CHNH* dissociation to HCN* + H* on the (110) face of the γ phase of TiAl, Al-terminated | optB88-vdW//rev-vdW-DF2 (remark: the same calculation in rev-vdW-DF2 missed its lab check) | activation barrier from the adsorbed reactant 0.45 eV
splitting of CH3C(C)CHCCH2* into co-products CH3C(C)CH* and CH2C* on the (0001) face of ruthenium | r2SCAN+rVV10//rev-vdW-DF2 (remark: the same calculation in rev-vdW-DF2 missed its lab check) | activation barrier from the adsorbed reactant 0.67 eV
surface reaction MoOF_ads → MoF_ads + O_ads on Mo(110) with 8.9 × 10¹⁴ cm⁻² of preadsorbed C, 1.12 nm² cell | RPBE//rev-vdW-DF2 (remark: the surface itself rearranges; the layer rearranges into a higher form than its reference, and a lower one may exist; an adsorbed state may be short-lived; the layer has a lower arrangement that the search missed; may include a further rebuilding of the surface; the top lies below the separated reactants or products) | activation barrier from the adsorbed reactant -0.02 eV
acac loss from adsorbed Ir(C2H4)(acac), giving Ir(C2H4)* + acac*, on Ir(211), acac: acetylacetonate | optB88-vdW//rev-vdW-DF2 (remark: the same calculation in rev-vdW-DF2 missed its lab check) | activation barrier from the adsorbed reactant 0.38 eV
the reaction WOF* → WF* + O* on W(110) | r2SCAN+rVV10//rev-vdW-DF2 (remark: the same calculation in rev-vdW-DF2 missed its lab check) | activation barrier from the adsorbed reactant 0.78 eV
HCHO* dissociation to HCO* + H* at the (111) surface of rhodium | rev-vdW-DF2 (remark: this method missed its lab check) | activation barrier from the adsorbed reactant 0.13 eV | energy of the transition state relative to the gas-phase reactant -1.00 eV
the reaction SiI4* → SiI3* + I* on Si-terminated tetragonal MoSi2(112) | r2SCAN+rVV10//rev-vdW-DF2 (remark: the same calculation in rev-vdW-DF2 missed its lab check; an adsorbate has partly split; the saddle is mainly another motion than the bond's breaking) | activation barrier from the adsorbed reactant 0.77 eV
reaction Ti(N(CH3)2)(NH3)* → Ti(N(CH3)2)* + NH3* on N/Ti-terminated TiN(100) | RPBE//rev-vdW-DF2 | activation barrier from the adsorbed reactant 0.53 eV
surface dissociation step SiCl3* + * → SiCl2* + Cl* on Ni/Si-terminated NiSi(111) | r2SCAN+rVV10//rev-vdW-DF2 (remark: the same calculation in rev-vdW-DF2 missed its lab check) | activation barrier from the adsorbed reactant 0.17 eV
surface reaction cyclo[CCH2CCHCHCHCHCH](ads) → cyclo[CCCH2CCHCHCHCH](ads) + H(ads) on PtSi(011) (Si termination, b < a < c setting) | rev-vdW-DF2 (remark: this method missed its lab check) | activation barrier from the adsorbed reactant 1.26 eV
reaction Al(CH3)2(Cp)* → Al(CH3)(Cp)* + CH3* on Al/Ir-terminated IrAl(110) | RPBE//rev-vdW-DF2 (remark: close to its periodic image, so may depend on the cell's size) | activation barrier from the adsorbed reactant 0.38 eV | energy of the transition state relative to the gas-phase reactant -0.81 eV
the reaction Mo(NH2)(HF)F5* → Mo(NH2)F5* + HF* on Mo/N-terminated β-Mo2N(001) | RPBE//rev-vdW-DF2 | activation barrier from the adsorbed reactant 0.11 eV
elementary step Ta(NH2)F* → Ta(HF)(NH)* on the N termination of ε-TaN(10-11) | rev-vdW-DF2 (remark: this method missed its lab check) | activation barrier from the adsorbed reactant 2.51 eV
the reaction AlH(Me-amd)* → AlH* + Me-amd* on Al/Rh-terminated RhAl(110), Me-amd: N,N'-dimethylacetamidinate | optB88-vdW//rev-vdW-DF2 (remark: the same calculation in rev-vdW-DF2 missed its lab check; a much lower path may exist; DFT didn't follow the whole path) | activation barrier from the adsorbed reactant 2.02 eV